With optB86b-vdW on r²SCAN geometries, we obtain for Ag migration by the vacancy mechanism in NiAl (Pm-3m) (on Al's site, paired with a vacancy of Al, rich limits set by the pure elements or spontaneous vacancies, ignoring other compounds) (remark: the same calculation in r2SCAN missed its lab check; diffusion in real samples may be far faster) an activation energy of diffusion with equilibrium vacancies (Ni-rich) of 2.73 eV and an activation energy of diffusion with equilibrium vacancies (Al-rich) of 3.79 eV.
Calculations on Ta diffusion via vacancies in hexagonal rhenium (P6₃/mmc, No. 194) (substitutional on the Re site, paired with V_Re) with DFT (r2SCAN) (remark: this method missed its lab check on differences between solutes) yield an activation energy of diffusion with equilibrium vacancies of 4.65 eV and an activation energy of diffusion at a fixed vacancy concentration of 1.40 eV.
Calculations on Ti diffusion via vacancies in cubic hafnium nitride (Fm3̄m, No. 225) (Hf-site species + V_Hf pair, chemical-potential range cut off by elemental precipitation or spontaneous vacancies, stability against other compounds not imposed) with DFT (r2SCAN) (remark: this method missed its lab check; diffusion in real samples may be far faster) yield an activation energy of diffusion with equilibrium vacancies (Hf-rich) of 5.00 eV and an activation energy of diffusion with equilibrium vacancies (N-rich) of 4.12 eV.
Calculations on Si diffusion via vacancies in trigonal ditantalum nitride (P3̄1m, No. 162) (Ta-site species + V_Ta pair, chemical-potential range cut off by elemental precipitation or spontaneous vacancies, stability against other compounds not imposed) with PBEsol on r²SCAN geometries (remark: the same calculation in r2SCAN missed its lab check; diffusion in real samples may be far faster) yield an activation energy of diffusion with equilibrium vacancies (Ta-rich) of 5.31 eV and an activation energy of diffusion with equilibrium vacancies (N-rich) of 3.72 eV.